Computed values

Compound	Space group	Case	Method	Remark	Result
ZrSnS4	-	sheet, +2.4% uniaxial strain in its plane, at right angles to a shortest lattice vector, other dimensions held	rev-vdW-DF2	-	ionization potential 6.71 eV
Lu1 O4 Ta1	P2₁/c	-	DFT-PBEsol	doubtful	hole conductivity effective mass (directional harmonic mean) 2.518 m_0
Al1 Li3 Sr1 Te4	P-43m	-	DFT-r2SCAN	-	electron effective mass 0.33 m_0
ZrMoN2	P-3m1	-	DFT-PBE	-	volume per atom 11.2 Å3/atom
Mg3 O5 Sn2	I4/mmm	-	TPSS	-	electron effective mass 0.29 m_0
Mn2AlAs3	P-6m2	-	DFT-PBEsol	-	crystallographic density D_x 6.051 g/cm3; ⟨d_NN⟩ 2.518 Å; lattice constant a 3.766 Å; lattice parameter c 8.078 Å; average Mn-site bond length (6 nearest neighbors) 2.506 Å
As1 Ga1 In1 P1	I2₁2₁2₁	-1.5% [010] uniaxial strain	DFT-PBEsol	-	distance from gallium to the furthest atom in its first coordination sphere 2.469 Å; strain averaged over the two transverse directions 0.510 %
Al1 B1 P2	Pm	-1% [001] uniaxial strain	PBE0@PBE	-	calculated direct band gap 2.096 eV
O15 Pb5 Sn2 Zr3	R3m	-	DFT-PBE	-	calculated band gap E_g 2.65 eV
Mn1 S2	R-3m	-	DFT-r2SCAN	-	total magnetic moment per atom 1.00 μB per atom
B4 Co1 Ir10 Mg4 Ni1	P4/m	-3.6% (001) biaxial strain	DFT-PBEsol	-	density of electronic states g(E) within roughly 0.4 eV on either side of the Fermi level 0.625 states/eV per atom; spin polarization near the Fermi level -8.96 %; maximum local spin moment 1.553 μ_B; strain energy 49.36 meV atom⁻¹; half-trace of the in-plane stress tensor (compression negative) -18.01 GPa
Ca3Au8	Im-3m	-	MACE-MPA-0 (machine-learned potential)	-	volume per atom 23.3 Å3/atom
Pd3 Se5 Te1	P31m	-	DFT (LDA)	doubtful: it includes the strain energy of another functional's geometry	enthalpy of formation -0.35 eV per atom
Br6 Cd1 Cs2 Pb1	Fm-3m	-1% (001) biaxial strain	DFT-PBEsol	-	crystallographic density D_x 4.925 g/cm3; ⟨d_NN⟩ 2.989 Å; distance from bromine to the closest atom in its first coordination shell 2.706 Å; distance from bromine to the furthest atom in its first coordination sphere 2.940 Å; strain perpendicular to the (001) plane 0.551 %
Ag1 Li1 S6 Ta2	Cmmm	-	DFT-PBEsol	-	enthalpy of formation -0.69 eV per atom
C1 N3 Nb3 V1	Pmm2	-	rSCAN	-	density of electronic states g(E) within roughly 0.2 eV on either side of the Fermi level 0.520 states/eV per atom
Ca1 Ga5	F-43m	-	PBE+D4	-	volume per atom 19.8 Å3/atom
Ca3P2	P-3m1	-2% uniaxial strain along [11-20]	GLLB-SC	-	electron effective mass 0.70 m_0
C1 Ge1 Si2	P-4m2	-2% [100] uniaxial strain	DFT-PBE	doubtful	strain energy -1.575 meV atom⁻¹
Al2 Ca1 La1 O6	Fm-3m	-	DFT-PBE	-	density of electronic states g(E) within roughly 0.2 eV on either side of the Fermi level 0.501 states/eV per atom; G_H 95.57 GPa; polycrystalline Young's modulus (Hill) 242.6 GPa; c11 285.3 GPa; c12 120.4 GPa; c44 105.5 GPa
CoPtNi2Si4	Pm	+1.2% biaxial strain in the (001) plane	SevenNet-0 (machine-learned potential)	-	strain energy 2.150 meV atom⁻¹; half-trace of the in-plane stress tensor (compression negative) 2.200 GPa
mawbyite (H₂PbFe₂As₂O₁₀)	-	-1% (100) biaxial strain	DFT-PBE	-	total magnetic moment per atom 0.54 μB per atom
Fe2PtCo	Pmmm	-	revPBE	-	calculated band gap E_g 0.00 eV
spinel CdCr₂S₄	Fd-3m	-0.5% (001) biaxial strain	PET-OMat-S (machine-learned potential)	-	strain energy 0.244 meV atom⁻¹; half-trace of the in-plane stress tensor (compression negative) -0.425 GPa
As1 Ga2 N1	R3m	+1.5% [1-100] uniaxial strain	MACE-MPA-0 (machine-learned potential)	-	volume per atom 17.4 Å3/atom
Al1 As2 In1 Sn4	P-6m2	-	rVV10	doubtful	Fermi-level density of states 0.519 states/eV per atom
Ge1 Si7	P-4m2	-3% (001) biaxial strain, out-of-plane dimension fixed	PET-MAD-S 1.6 (machine-learned potential)	-	lowest zone-center optical phonon frequency (negative if imaginary) 105.2 1/cm
Hg2Zn5S6Te	R3m	-	DFT-PBEsol	-	volume per atom 22.1 Å3/atom
Co3 Cu3 Sn2	R-3m	-	DFT-PBE	-	enthalpy of formation 0.11 eV per atom
Co3 Cu1 Ta1 W1	R3m	+0.5% (0001) biaxial strain	DFT (LDA)	-	lattice constant a 4.710 Å; lattice parameter c 11.19 Å; crystallographic density D_x 14.02 g/cm3; ⟨d_NN⟩ 2.429 Å; distance from copper to the closest atom in its first coordination shell 2.304 Å; distance from copper to the furthest atom in its first coordination sphere 2.312 Å
Co1 Ni1 Si1	F-43m	-	DFT-r2SCAN	doubtful	volume per atom 12.7 Å3/atom
Hf2 O9 Pb3 Zr1	P4mm	-	optB88-vdW	-	calculated direct band gap 2.700 eV